Crystal	Space group	System	experiment	Method	Remark	Result
Cl1 O3 Te1 Y3	P4/nmm	-	-	r2SCAN+rVV10	-	formation energy per atom -3.38 eV/atom
Ca1 Ge1 Mn2 N4	P2_1/c	-	-	r2SCAN+U	-	volume per atom 11.8 Å³ per atom
Pm4 Se3 Tl1	I4/mmm	-	-	r2SCAN+rVV10	-	formation energy per atom -1.76 eV/atom
NbMn2 Laves phase	-	-	-	DFT-PBEsol	the magnetic order is undecided	net spin moment 0.00 Bohr magnetons per atom
Ca1 Ni1 Pd6	Fm-3m	double counting: fixed, bands: pbesol, kelvin: 600	-	PBEsol+DMFT at 600 K with a fixed double counting, paramagnetic	-	paramagnetic DMFT band gap 0.0 eV; DMFT mass enhancement 1.33; DMFT Sommerfeld coefficient C_el/T per formula unit 26.8 mJ/(mol K²); largest long-lived local moment along one axis in paramagnetic DMFT 0.61 Bohr magnetons; largest instantaneous local magnetic moment along one axis from DMFT 1.06 Bohr magnetons
Ba1 Cs1 F22 H6 N1 Si2	P1	-	-	DFT-r2SCAN	-	formation energy per atom -2.33 eV/atom
Fe6 La12 Sb1	Im-3	-	-	DFT-r2SCAN	-	density 6.41 g/cm^3; cohesive energy E_c 4.08 eV/atom; DOS at the Fermi level 0.97 per eV per atom
Al1 Mo3 O6	R-3	-	-	r2SCAN+U	-	largest local moment 1.73 Bohr magnetons; saturation magnetisation μ_0M_s 0.00 T; energetic preference for ferromagnetism over the lowest-lying alternative ordering -317 meV per magnetic atom
LaCu3O6	P21/m	-	-	DFT-r2SCAN	-	density 5.85 g/cm^3; cohesive energy E_c 4.67 eV/atom
calcium oxide (CaO)	-	-	-	derived from diffusion Monte Carlo on cohesion (with LDA's fixed nodes) and from the RPA on formation and cohesion (on r2SCAN's orbitals)	-	RPA underbinding in the cohesive energy 0.25 eV/atom
CaFe2O4	P21	-	CaFe2O4 (Pnma): formation enthalpy -1479.5 kJ/mol, or -2.1906 eV/atom (298 K)	DFT-HSE06	-	formation energy per atom -2.14 eV/atom
Cu1 O6 S2 Sr1	P2_1	-	-	DFT-HSE06	the magnetic order is undecided	largest local moment 0.67 Bohr magnetons; saturation magnetisation μ_0M_s 0.04 T
BaDyFe4O7	P1	-	-	r2SCAN+U+rVV10	-	density 5.92 g/cm^3; energy relative to competing phases 60 meV atom⁻¹
Al1 In1 S1 Se2	P3m1	-	-	r2SCAN+rVV10	-	volume per atom 24.0 Å³ per atom
Ge2 O7 Sr3	I4/mmm	-	-	DFT-r2SCAN	-	calculated E_g 2.32 eV
In3 O6 Y1	Ia-3	-	-	DFT-r2SCAN	-	net spin moment 0.00 Bohr magnetons per atom
B1 Sc9	P-3m1	-	-	DFT-r2SCAN	-	volume per atom 22.6 Å³ per atom
Be1 O3 Si1	C2/m	-	-	DFT-r2SCAN	-	volume per atom 7.6 Å³ per atom
Al3 Cs3 F18 Na2 Ti1	Cm	-	-	DFT-r2SCAN	-	volume per atom 17.6 Å³ per atom
hollandite-type manganese dioxide	-	-	-	r2SCAN+U	-	net spin moment 0.00 Bohr magnetons per atom
CuHfO3	P63/mmc	-	-	r2SCAN+U	-	formation energy per atom -2.42 eV/atom
Fe2 Mo1 O6	P6_3/mmc	-	-	r2SCAN+U	-	volume per atom 13.8 Å³ per atom
Ba1 Ga2 Ge1 Te5	I4/mmm	-	-	DFT-r2SCAN	-	density 5.53 g/cm^3; energy relative to competing phases 330 meV atom⁻¹; cohesive energy E_c 2.97 eV/atom; DOS at the Fermi level 0.34 per eV per atom
K4FeTe3	Cmc21	-	-	DFT-r2SCAN	-	density 3.41 g/cm^3; energy relative to competing phases 86 meV atom⁻¹; cohesive energy E_c 2.77 eV/atom